- vacuum-separated ZrO2 (101) slab containing 5 cation planes and constructed from the tetragonal structure (space group P42/nmc), indexed on a 3.6 × 3.6 × 5.2 Å cell, in-plane lattice relaxed, with areas as cut, bare: r²SCAN+rVV10 (remark: not checked against measurements) average cation Bader charge in cation layer 1 from the surface (averaged over both surfaces) 2.68 e, average cation Bader charge in cation layer 2 from the surface (averaged over both surfaces) 2.70 e, average cation Bader charge in cation layer 3 from the surface (averaged over both surfaces) 2.69 e
- freestanding (010)-oriented Hf0.5Zr0.5O2 thin film 6 cation layers thick, cut from the ferroelectric orthorhombic Pca2_1 phase, polar axis c, Hf and Zr in alternate planes, 1×2 cell, bare: r²SCAN+rVV10 (remark: not checked against measurements; it may have no barrier to the lower form; only metastable) average cation Bader charge in cation layer 1 from the surface (averaged over both surfaces) 2.58 e, average cation Bader charge in cation layer 2 from the surface (averaged over both surfaces) 2.66 e, average cation Bader charge in cation layer 3 from the surface (averaged over both surfaces) 2.67 e
- freestanding (010)-oriented HfO2 thin film 6 cation layers thick, cut from the ferroelectric orthorhombic Pca2_1 phase, polar axis c, with 1 H2O taken up on each face per 26 Å² cell: r²SCAN+rVV10 (remark: not checked against measurements) average cation Bader charge in cation layer 1 from the surface (averaged over both surfaces) 2.62 e, average cation Bader charge in cation layer 2 from the surface (averaged over both surfaces) 2.65 e, average cation Bader charge in cation layer 3 from the surface (averaged over both surfaces) 2.66 e
- I41/amd TiO2 (anatase) as a freestanding (110) slab 6 cation layers thick, bare: r²SCAN+rVV10 (remark: not checked against measurements) average cation Bader charge in cation layer 1 from the surface (averaged over both surfaces) 2.21 e, average cation Bader charge in cation layer 2 from the surface (averaged over both surfaces) 2.28 e, average cation Bader charge in cation layer 3 from the surface (averaged over both surfaces) 2.34 e
- free-standing wurtzite (P6_3mc) GaN(0001) slab with 6 cation layers, bare: r²SCAN+rVV10 (remark: not checked against measurements) avg. cation Bader charge, cation layer no. 1 from positive polar face 1.27 e, avg. cation Bader charge, cation layer no. 2 from positive polar face 1.61 e, avg. cation Bader charge, cation layer no. 3 from positive polar face 1.62 e, avg. cation Bader charge, cation layer no. 4 from positive polar face 1.63 e, avg. cation Bader charge, cation layer no. 5 from positive polar face 1.64 e, avg. cation Bader charge, cation layer no. 6 from positive polar face 1.66 e
- isolated Al2O3(001) slab of 6 cation layers built from the θ phase (C2/m), indexed on a 11.8 × 2.9 × 5.6 Å cell, 2×1 cell, with 2 × (O replaced by NH) on each face per 34 Å² cell: r²SCAN+rVV10 (remark: not checked against measurements) average cation Bader charge in cation layer 1 from the surface (averaged over both surfaces) 2.47 e, average cation Bader charge in cation layer 2 from the surface (averaged over both surfaces) 2.50 e, average cation Bader charge in cation layer 3 from the surface (averaged over both surfaces) 2.50 e
- a free-standing (11-20) film of 6 cation layers cut from α (corundum, R-3c) Ga2O3, indexed on a 5.0 × 5.0 × 13.4 Å cell, with 2 HF taken up on each face per 39 Å² cell: r²SCAN+rVV10 (remark: not checked against measurements) average cation Bader charge in cation layer 1 from the surface (averaged over both surfaces) 1.99 e, average cation Bader charge in cation layer 2 from the surface (averaged over both surfaces) 1.97 e, average cation Bader charge in cation layer 3 from the surface (averaged over both surfaces) 1.98 e